Compound, Case, Functional, Result
gaseous TiBr2, name: titanium dibromide, ωB97X-D3(BJ), Ti-Br distance (center to ligand) 2.393 Å; Br-Ti-Br angle 180 degrees
intermediate in the insertion reaction TiBr4 + SiH2 → Ti(SiH2Br)Br3 in the gas phase, off-path singlet with both the original and the newly formed bonds, ωB97X-D3(BJ), Ti-Br distance (bond that the reaction breaks) 2.62 Å; Ti-Br Mayer bond order (bond that the reaction breaks) 0.56; Ti-Si distance (bond that the reaction forms) 2.66 Å; Ti-Si Mayer bond order (bond that the reaction forms) 0.56; Si-Br distance (bond that the reaction forms) 2.36 Å; Si-Br Mayer bond order (bond that the reaction forms) 0.82
formation of Ti(SiBrCl2)Br3 from TiBr4 and SiCl2 via gas-phase insertion, -, ωB97X-D3(BJ), "Ti-Br distance (broken bond, in the product) 3.83 Å; Ti-Br Mayer bond order (broken bond, in the product) 0.06; Ti-Si distance (new bond in the product) 2.49 Å; Ti-Si Mayer bond order (new bond in the product) 0.91; Si-Br distance (new bond in the product) 2.20 Å; Si-Br Mayer bond order (new bond in the product) 1.20"
ligand redistribution TiBr4(g) + BH3(g) → TiHBr3(g) + BH2Br(g), -, ωB97X-D3(BJ), Ti-Br distance (reacting bond in the first reactant) 2.30 Å; Ti-Br Mayer bond order (reacting bond in the first reactant) 1.24; Hirshfeld charge on the Ti in the first reactant 0.30 e; B-H distance (reacting bond in the second reactant) 1.20 Å; B-H Mayer bond order (reacting bond in the second reactant) 0.98; Hirshfeld charge on the B in the second reactant 0.18 e